DFT results

Q³ α-cristobalite SiO2(101) surface (4.9 SiOH nm⁻²), band of the torsion of CH3 bonded to C (one mode per cell) at the reacting site after the step O-H* + Mo(NtBu)2(NMe2)2 → O-Mo(NtBu)2(NMe2)* + HNMe2, A_cell = 1.6 nm²; DFT-PBEsol (remark: such values missed their lab check in r2SCAN+rVV10; the product may have lower forms); harmonic normal-mode frequency: 272 cm-1